Calculated properties

Formula  Space group  System  Functional  Remark  Result
gas-phase dissociative ionization e⁻ + TaEtCl4 → TaEtCl3 + Cl⁺ + 2 e⁻  -  -  CCSD(T)//ωB97X-D3(BJ)  not checked against measurements  thermochemical threshold energy at 0 K 16.76 eV
wurtzite-type Zn₀.₆₇Mg₀.₃₃O substituted with lithium on 8.33% of the cation sites and compensating oxygen vacancies on 4.17% of the oxygen sites  -  unstressed, one Zn₂₈Mg₁₆Li₄O₄₆ SQS, +P to −P along the lowest unconstrained path located, 48 f.u. switched  HSE06 on r2SCAN+rVV10 geometries  -  computed band gap (at the transition state) 3.08 eV
the gas-phase protolysis CrO2Cl2 + N2H4 → CrO2(NH2NH)Cl + HCl  -  -  transition-state theory with Eckart tunneling on CCSD(T)//ωB97X-D3(BJ)  the same calculation in ωB97M-V missed its lab check on rates; its basis overbinds saddles with such heavy atoms, so the barrier is probably too low  log10 of the rate constant in cm³ molecule⁻¹ s⁻¹ (100 °C, high-pressure limit) -17.1; log10 of the rate constant in cm³ molecule⁻¹ s⁻¹ (200 °C, high-pressure limit) -16.6; log10 of the rate constant in cm³ molecule⁻¹ s⁻¹ (300 °C, high-pressure limit) -16.3; log10 of the rate constant in cm³ molecule⁻¹ s⁻¹ (400 °C, high-pressure limit) -16.1
a shorted capacitor of tetragonal (P4mm) KNbO3 (001) between Ru-ended RuAl(001) electrodes  -  16 cation planes thick, ending in NbO2 below and KO above, CsCl-type RuAl strained to fit the film, abrupt single-domain model  PBEsol on r2SCAN+rVV10 geometries  not checked against measurements; the electrode is strained by up to 5.8%; sensitive to the k-mesh; carriers spilled into the film in r2SCAN+rVV10, so barriers and fields reflect a pinned band edge, not the interface  difference between the polarities in the two interfaces' mean electron barrier (polarized up minus down) 0.18 eV
carbon  No. 227  substitutional nickel dopant, charge 0, spin 1, about C3v symmetry, nucleus: C with 4 C at 1.52 to 1.55 Å, 3.91 Å from the atom with the most spin, mean of 6 alike  HSE06 hybrid DFT  -  isotropic ¹³C hyperfine coupling a 12.3 MHz; axial ¹³C hyperfine coupling b (A∥ = a + 2b) 1.75 MHz; net spin on the atom (in its Voronoi cell) 0.025 electrons; net s spin on the atom (in its PAW sphere) 0.004 electrons; net p spin on the atom (in its PAW sphere) 0.016 electrons
single Ag atom adsorbed on clean RuO₂(110)  -  -  transition-state theory on RPBE with rev-vdW-DF2's prefactor  the same calculation in r2SCAN+rVV10 missed its lab check on barriers; the search for paths was incomplete; the slab's magnetism may be an artefact  rate per path of hopping in the easiest direction (25 °C) 1.2e+11 s⁻¹
bare Ru(0001)  -  band of the Ru-O stretch of O bonded to Mo and Ru (mixed with the Mo-Cl stretch of Cl bonded to Mo; the higher in wavenumber of 2 such; one mode per cell) at the reacting site after the step MoO2Cl2 → MoO2Cl* + Cl*, 1.0 nm² cell  DFT (PBEsol)  not checked against measurements; the product may have lower forms  infrared intensity (per cell, field normal to the surface) 17 km/mol
wurtzite aluminum nitride  No. 186  silicon-for-aluminum substitution neighboring a hafnium-for-aluminum substitution, charge -1, spin 1/2, about Cs symmetry, nucleus: Al with 4 N at 1.88 to 1.90 Å, 5.5 Å from the atom with the most spin, mean of 2 alike  DD-PBE0 on HSE06 geometries  -  quadrupole coupling eQVzz/h of ²⁷Al 2.37 MHz; net spin on the atom (in its Voronoi cell) 0.003 electrons
amorphous In-Ga oxide (In:Ga = 1:2)  -  Ga atom (neighbours O at 1.81, 1.86 and 1.93 Å; H at 1.58 Å; nearest metal Ga at 3.18 Å; 1.58 Å from the defect) at an O vacancy holding one H (charge -1; as H on metal; the missing O was bonded to 2 In and 1 Ga; nearest metals Ga at 1.6 Å, In at 2.4 Å, In at 2.5 Å, Ga at 3.2 Å and Ga at 3.4 Å)  LAK ΔSCF on r2SCAN geometries  not checked against measurements; a learned potential made the glass; metals trap two of the electrons, and in HSE06 such forms are almost never as stable as charge +1; includes a lasting rearrangement of the glass; without the cell's charged background, about 0.2 eV higher per unit of positive charge  core-level Ga 2p binding-energy shift (relative to its element's mean in the defect-free film) 0.11 eV
(2×1)-reconstructed Si(100) surface with one Si–OH and one Si–H per dimer, all Si–OH on the same side of the row  -  O atom (in a molecule with no bond to the surface; bonded to C; accepting an H bond from O) of intact adsorbed EtCOOH, adsorbate coverage of 0.85 per nm²  r2SCAN ΔSCF on r2SCAN+rVV10 geometries  the surface is metastable, as it has a lower form; at best metastable, as a reacted form is lower  core-level O 1s binding energy (from the vacuum level of the adsorbate-free surface, calibrated to one measured line) 536.59 eV
indium gallium zinc oxide  No. 160  lead-for-gallium substitution, ordered structure, +1 charge state  HSE06 (partly with r2SCAN force constants) + T-matrix  not checked against measurements; the defect's scattering is probably a little low; a charged defect's resonance can depend on the cell's size; the real, disordered material conducts heat much less well  lowest resonant phonon-scattering frequency (sharp or broad, from the scattering phase shifts) 2.5 THz
ordered In₀.₇₅Al₀.₂₅As  No. 215  niobium-for-aluminum substitution, ordered alloy  r2SCAN+rVV10  -  distance from the Nb atom to its nearest neighbour, As (charge +1) 2.53 Å; displacement of the Nb atom from the lattice site (charge +1) 0.01 Å; distance from the Nb atom to its nearest neighbour, As (charge 0) 2.56 Å; displacement of the Nb atom from the lattice site (charge 0) 0.01 Å